Compound; Case; Theory; Remark; Result
pristine Ru(0001); "reaction Ru(EtCp)2 → C14H17Ru* + H* (by C-H scission; Ru(EtCp)2 = bis(ethylcyclopentadienyl)ruthenium) at a full inhibitor layer of p-toluidine (bound by toluidine → C7H8N* + ½ H2; 1.9 per nm²), 1.57 nm² supercell"; r²SCAN+rVV10; -; "reacting C-H distance at the transition state 1.53 Å; reacting H-Ru distance at the transition state 2.53 Å; reacting C-Ru distance at the transition state 2.17 Å"
pristine Cu(111); "reaction SiH2(NEt2)2 → C8H21N2Si* + H* (by C-H scission; SiH2(NEt2)2 = bis(diethylamino)silane) at a full inhibitor layer of butanethiol (bound by BuSH → C4H9S* + ½ H2; 6.1 per nm²), less one molecule per cell,, 1.48 nm² supercell"; r²SCAN+rVV10; an unconfirmed saddle; "reacting C-H distance at the transition state 1.76 Å; reacting H-Cu distance at the transition state 1.59 Å; reacting C-Cu distance at the transition state 2.19 Å"
(2×1)-O/Mo(110) with 1/2 ML of O at 3-fold sites; "reaction Hf(NMe2)4 → C8H23HfN4* + H* (by C-H scission, on the surface's metal atoms; Hf(NMe2)4 = tetrakis(dimethylamido)hafnium) at a full inhibitor layer of (dimethylamino)trimethylsilane (bound by SiMe3(NMe2) → SiC3H9* + C2H6N*; 1.1 per nm²), 1.82 nm² supercell"; r²SCAN+rVV10; the inhibitors move aside, over an unknown barrier; "reacting C-H distance at the transition state 1.61 Å; reacting H-Mo distance at the transition state 1.83 Å; reacting C-Mo distance at the transition state 2.33 Å"
(2×1)-O/W(110) with 1/2 ML of O at 3-fold sites; "reaction Hf(NMe2)4 → C8H23HfN4* + H* (by C-H scission, on the surface's metal atoms; Hf(NMe2)4 = tetrakis(dimethylamido)hafnium) at a full inhibitor layer of aniline (bound by aniline → C6H6N* + ½ H2; 3.5 per nm²), less one molecule per cell,, 1.70 nm² supercell"; r²SCAN+rVV10; -; "reacting C-H distance at the transition state 1.64 Å; reacting H-W distance at the transition state 2.12 Å; reacting C-W distance at the transition state 3.55 Å"